Computed values

Formula; Symmetry; Theory; Minimum optical phonon frequency ω_min at the Γ point (imaginary modes negative) [cm-1]
Ba6MgLi; I4/mmm; PET-OMat-S (machine-learned potential); 39.38
intermetallic TiCrNb16; C2/m, no. 12; MACE-MPA-0 (machine-learned potential); 101.5